DFT results

HSEsol run on Ge2NbSi6Ta2W in I4mm, tetragonal finished: average volume per atom = 14.3 Å³ per atom
r2SCAN+D3(BJ)-ATM run on Al2CdSe3Te in P1, triclinic finished: mean high-frequency relative permittivity = 5.917, static refractive index n(0) averaged over directions = 2.432
hybrid DFT (HSE06) run on C3Si2Zr in Imm2, orthorhombic (remark: without LO-TO splitting) finished: ω_max(Γ) = 812 1/cm
DFT-PBEsol run on GaSSe2TeYZn in P1, triclinic (remark: doubtful) finished: static dielectric constant κ = 19.4
DD-RSH-CAM run on MgS in P4_2/mnm, tetragonal finished: calculated E_gap = 5.43 eV
HISS run on HgPb3S2Te2 in Cm, monoclinic finished: effective mass of electrons = 0.18 m0
hybrid DFT (HSE06) run on NbTa3W2 in P4/mmm, tetragonal finished: average volume per atom = 17.2 Å³ per atom
hybrid DFT (HSE06) run on SbAlF6 in R-3 finished: frequency of the lowest Γ-point optical mode (negative values denote imaginary frequencies) = 71.50 1/cm
hybrid DFT (HSE06) run on AlB2GaP4 in Pm, monoclinic finished: calculated E_gap = 1.24 eV
DFT-PBEsol run on LaRh2Zn2B in P4/mmm finished: product of resistivity and electron mean free path in the ab plane = 28.71 10⁻¹⁶ Ω m², (ρλ)_c = 20.20 10⁻¹⁶ Ω m², ν_VRH = 0.250, polycrystalline longitudinal elastic wave velocity vl = 5.466 km/s, vt (polycrystal) = 3.156 km/s, Debye temperature from elastic constants = 414.0 K
PET-MAD-S 1.6 (machine-learned potential) run on IrRhSnZn in F-43m, cubic finished: shear modulus (VRH average) = 52.65 GPa, Young's modulus (Voigt–Reuss–Hill average) = 143.5 GPa, elastic constant C11 = 213.1 GPa, elastic constant C12 = 155.6 GPa, elastic constant C44 = 78.92 GPa, ν_VRH = 0.363
PET-MAD-S 1.6 (machine-learned potential) run on RbKPdBr2Cl2 in P2/m finished: shear modulus (VRH average) = 7.63 GPa, Young's modulus (Voigt–Reuss–Hill average) = 19.14 GPa, largest normal-mode wavenumber at the simulation cell's Brillouin-zone center = 312.8 1/cm, energy of mixing ΔE_mix (reference states: RbKPdBr4 and RbKPdCl4, both in space group Pmmm) = -1.831 meV/atom, ν_VRH = 0.254, polycrystalline longitudinal elastic wave velocity vl = 2.633 km/s
DFT-PBEsol run on Lu3CuO6 in P-1, +2% uniaxial strain along [100] (remark: without LO-TO splitting) finished: ω_max(Γ) = 630 1/cm
PET-OMat-S (machine-learned potential) run on As2BaHgSr in Cmc2_1, orthorhombic (remark: without LO-TO splitting) finished: ω_max(Γ) = 158 1/cm
DD-RSH-CAM run on Li2TiN2 in P-3m1, on the lattice of Li2HfN2 finished: calculated minimum direct band gap = 2.618 eV
RPA@r2SCAN run on Ca2CuO4 in I4/mmm, tetragonal finished: formation energy from the elements = -1.97 eV atom⁻¹
TASK run on RaMg2S2O in Immm finished: calculated E_gap = 3.70 eV
DFT (r2SCAN) run on 2H-BaNiO3 in P6_3/mmc, hexagonal (remark: without LO-TO splitting) finished: ω_max(Γ) = 648 1/cm
hybrid DFT (HSE06) run on InPd2Pt in P4/mmm, tetragonal finished: B0 = 174 GPa
DFT (r2SCAN) run on CdHgS5Zn3 in Imm2, orthorhombic finished: ρ_calc = 5.090 g cm⁻³, mean nearest-neighbour distance = 2.385 Å, lattice parameter along the a axis = 3.926 Å, lattice constant b = 3.926 Å, unit cell dimension c = 28.34 Å, ⟨dNN⟩ (S site, 4-fold coordination) = 2.424 Å
HSE06+D3(BJ) run on 2H-SnS2 in P-3m1, -2% uniaxial strain along [1-100] finished: calculated E_gap = 2.19 eV; vs experiment: unstrained SnS2 (CdI2 type, P-3m1): band gap = 2.22 eV (single crystal, 300 K, indirect, allowed transitions, optical absorption)
DFT (r2SCAN) run on IrMgPtZn in F-43m, cubic finished: average volume per atom = 14.3 Å³ per atom
rMS-RPBEl run on N2SiZn in R-3m, rhombohedral finished: effective mass of electrons = 0.43 m0
DFT-PBEsol run on AgHg2I5 in P1, triclinic finished: calculated E_gap = 1.36 eV
MACE-MPA-0 (machine-learned potential) run on Ag2S2Se2SiZn in C2, monoclinic finished: shear modulus (VRH average) = 16.15 GPa, Young's modulus (Voigt–Reuss–Hill average) = 43.80 GPa, largest normal-mode wavenumber at the simulation cell's Brillouin-zone center = 448.5 1/cm, ν_VRH = 0.356, polycrystalline longitudinal elastic wave velocity vl = 3.899 km/s, vt (polycrystal) = 1.844 km/s
PET-OMat-S (machine-learned potential) run on MgRh2 in Fd-3m, cubic finished: average volume per atom = 16.2 Å³ per atom
hybrid DFT (HSE06) run on Ga2MnO4 in P-3m1, trigonal (remark: not the ground state) finished: net spin moment = 0.71 Bohr magnetons per atom
DFT (r2SCAN) run on AgBaInPd in R3m, rhombohedral finished: phonon resistivity ρph perpendicular to c at T = 300 K = 15.18 uOhm cm, c-axis ρe-ph at 300 K = 89.63 uOhm cm, e-ph coupling constant = 0.423, average distance an electron travels between collisions at 300 K = 7.488 nm
LDA+U run on KLaPo2 in P63/mmc finished: directional harmonic mean hole mass ⟨1/mh*⟩⁻¹ = 0.460 m0
DFT-PBEsol run on GeOP2Ti in Cc, monoclinic finished: frequency of the lowest Γ-point optical mode (negative values denote imaginary frequencies) = 67.16 1/cm
N12 run on InLuS2 in R3m, rhombohedral finished: frequency of the lowest Γ-point optical mode (negative values denote imaginary frequencies) = 34.22 1/cm
hybrid DFT (HSE06) run on AsBiO6Sr in P312, trigonal, -2.4% biaxial strain parallel to (0001) finished: average volume per atom = 13.8 Å³ per atom